Simulation summary

We ran SevenNet-0+D3(BJ) (machine-learned potential) on BaBiGa [P3m1] (remark: doubtful: it relaxed to a cell whose proportions differ from the given one's by over 8%) and found that its shear modulus (Hill average) is 8.91 GPa, its Young's modulus (Hill average) is 24.46 GPa, its elastic constant C11 is 43.14 GPa, its elastic constant C12 is 26.93 GPa, its elastic constant C13 is 26.40 GPa and its elastic constant C33 is 43.66 GPa.
When AgAuCdCuSc4 [R-3m] (superlattice period 2 + 2) is calculated with HSE06, the volume is 19.8 Å³ per atom.
We ran GGA-PBEsol on ordered Pb2CdSe1.5S1.5 [Pmmm] (superlattice period 1 + 1) and found that its volume is 25.1 Å³ per atom.
We ran RPA@PBEsol on LaNi [P63/mmc] (remark: doubtful: it includes the strain energy of another functional's geometry) and found that its formation energy is -0.15 eV per atom. As measured, LaNi (Cmcm) has a formation enthalpy of -49.6 kJ/mol (298 K, high temperature calorimetry).
We ran PET-OMat-S (machine-learned potential) on Rh2PtTi2Al2 [R3m] (1 + 1 superlattice) and found that its formation energy is -0.88 eV per atom.
When IrRuO4 [P21] (2 + 2 superlattice) is calculated with SevenNet-l3i5 (machine-learned potential), the volume is 9.9 Å³ per atom.
We ran GGA-PBEsol on Co3Cu [Imm2] and found that its density is 9.416 g/cm³, its mean distance to the nearest neighbour is 2.439 Å, its lattice constant a is 2.478 Å, its lattice constant b is 8.038 Å, its lattice constant c is 4.257 Å and its mean distance from Co to its 12 nearest neighbours is 2.465 Å.
We ran SevenNet-0 (machine-learned potential) on AuCr3 [Pm-3n] and found that its Poisson's ratio (Hill average) is 0.414, its longitudinal speed of sound in a polycrystal is 4.589 km/s, its transverse speed of sound in a polycrystal is 1.758 km/s and its elastic Debye temperature is 248.9 K.
When a sheet of GeP is calculated with HLE17, the ionization potential is 6.99 eV.
We ran HSE06 on Au2FrKTe2 [P-3m1] and found that its volume is 34.5 Å³ per atom.
We ran r²SCAN on SnSi3 [I-42d] and found that its hole mass (harmonic mean over directions) is 0.215 m_e.
We ran PET-OMAD-S (machine-learned potential) on AsCuMgPY [P3m1] (superlattice period 1 + 1) and found that its elastic constant C44 is 42.03 GPa, its highest zone-centre vibration of the computed cell is 339.4 cm⁻¹, its Poisson's ratio (Hill average) is 0.273, its longitudinal speed of sound in a polycrystal is 5.405 km/s, its transverse speed of sound in a polycrystal is 3.021 km/s and its elastic Debye temperature is 374.3 K.
When NbRu2Zn [P4/mmm] is calculated with MS-PBEl (remark: doubtful: it includes the strain energy of another functional's geometry), the formation energy is -0.28 eV per atom.
We ran r²SCAN on Nb2V2CrMoAl2 [Pm] (1 + 1 superlattice) (remark: doubtful) and found that its density is 6.674 g/cm³, its mean distance to the nearest neighbour is 2.520 Å, its lattice constant a is 4.919 Å, its lattice constant b is 4.988 Å, its lattice constant c is 4.965 Å and its β of the conventional cell is 90.41 °.
We ran PET-OMat-S (machine-learned potential) on ordered Hf0.5Ti0.5Fe2Al [P4/nmm] (superlattice period 2 + 2) and found that its formation energy is -0.40 eV per atom.
When Al3Cu2 [P-3m1] is calculated with OFR2, the computed band gap is 0.00 eV.